Calculated properties

| Formula | Space group | System | Theory | Remark | Result |
|---|---|---|---|---|---|
| La2Y3GaSe4 | Cm | - | PET-OMAD-S (machine-learned potential) | - | shear modulus (Hill average) 29.12 GPa; Young's modulus (Hill average) 76.83 GPa; highest zone-centre vibration of the computed cell 194.2 cm⁻¹; energy of mixing from La5GaSe4 and Y5GaSe4 in the I4/m structure 20.46 meV/atom; Poisson's ratio (Hill average) 0.319; longitudinal speed of sound in a polycrystal 4.241 km/s |
| In3Ga2P2Sb3 | Cm | neutral Ga-on-P antisite (next to 4 In), 30-atom cell | AM05 | doubtful: the moment doesn't fit the electron count, so bands are partly filled on this k-mesh | calculated gap between filled and empty levels 0.000 eV |
| Cs₂TaOCl₅ | I4mm | neutral vacant Cl site (Va_Cl) (site 2 of 2), 36-atom cell | DFT (r2SCAN) | doubtful | net spin moment of the cell 1 μB; largest spin moment on one atom 0.219 μB |
| HfZrCS | P6̄m2 | P incorporated on the S sublattice (P_S) (next to 6 Hf), 1 in 8 | DFT (PBEsol) | - | density of states within about 0.4 eV of the Fermi level 0.192 states/eV per atom |
| NaSi₃Ge₃ | Cmc2₁ | - | DFT (PBEsol) | - | density 3.822 g/cm³; mean distance to the nearest neighbour 2.519 Å; lattice constant a 4.233 Å; lattice constant b 10.77 Å; lattice constant c 12.40 Å; mean distance from Si to its 4 nearest neighbours 2.421 Å |
| Ti3Co2Ga3 | P31m | neutral Ga vacancy, 24-atom cell, from the pure elements | AM05 | doubtful: it includes the strain energy of another functional's geometry | formation energy 2.84 eV |
| (001) CuAu₂Te₄ surface | C2/m | 12.1 Å film | DFT (PBEsol) | - | work function 4.66 eV |
| ZrCo₄Pd | F4̄3m | neutral C interstitial defect (Cᵢ), 24-atom cell, from the pure elements | r2SCAN+rVV10 | - | formation energy 1.68 eV |
| GeSi5C2 | P3m1 | - | DFT (r2SCAN) | - | volume 15.1 Å³/atom |
| Sn₂TeSe₆ | C2/m | 2D sheet, 1 layer | HSE06+D3 | - | calculated smallest direct gap 1.804 eV |
| (010) Cs₂K₂OsO₄ surface | C2/m | 12.8 Å film | HISS | - | net magnetic moment 0.22 μB/atom |
| (110) calcium silicon nitride surface | I4̄2d | 5.5 Å film | hybrid DFT (HSE06) | - | surface energy 1.54 J/m2 |
| Sc3GaO6 | Cmc21 | neutral O vacancy (site 3 of 4), 40-atom cell | hybrid DFT (HSE06) | - | mean outward shift of the defect site's first shell of neighbours 0.024 Å; largest shift of a host atom 0.073 Å |
| Sc₄SbTe₃S | Cm | - | DFT (r2SCAN) | - | volume 26.1 Å³/atom |
| Y₅SiTe₅ | C2/m | - | DFT (r2SCAN) | - | density 5.396 g/cm³; mean distance to the nearest neighbour 2.972 Å; lattice constant a 13.71 Å; lattice constant b 6.111 Å; lattice constant c 8.615 Å; β of the conventional cell 108.7 ° |
| KGa3 | F222 | Al substituting for Ga (5-fold site), 1 in 18 | DFT (PBEsol) | - | substitution energy 0.30 eV |